{"formula": "WNa2O2F4", "sg": "Pbcn", "xc": "HSE", "clamped-ion dielectric permittivity ε(∞)": 2.20, "real part of the refractive index": 1.48, "Δn": 0.036, "below-bandgap Fresnel reflectance": 0.038, "high-frequency polarizability α_∞ [Å³ per formula unit]": 8.47}
{"formula": "Ag3PSe4", "sg": "Pmn21", "xc": "r²SCAN", "single-axis rms displacement u_rms (Ag, 298 K) [Å]": 0.196, "single-axis rms displacement u_rms (P, 298 K) [Å]": 0.116, "single-axis rms displacement u_rms (Se, 298 K) [Å]": 0.146}
{"formula": "Sn3PdSr", "sg": "I4mm", "xc": "r²SCAN", "vibrational contribution to the free energy at 50 K [meV/atom]": 18, "vibrational contribution to the free energy at 100 K [meV/atom]": 11, "vibrational contribution to the free energy at 200 K [meV/atom]": -19, "vibrational contribution to the free energy at 298 K [meV/atom]": -60, "vibrational contribution to the free energy at 600 K [meV/atom]": -230, "vibrational contribution to the free energy at 1000 K [meV/atom]": -516}
{"formula": "MgCdO2", "sg": "Cm", "case": "electrons", "xc": "HSE06 + SOC", "Seebeck coefficient (1e+18 cm⁻³ doping, 300 K) [μV K⁻¹]": -338, "Seebeck coefficient (1e+19 cm⁻³ doping, 300 K) [μV K⁻¹]": -156, "Seebeck coefficient (1e+20 cm⁻³ doping, 300 K) [μV K⁻¹]": -43}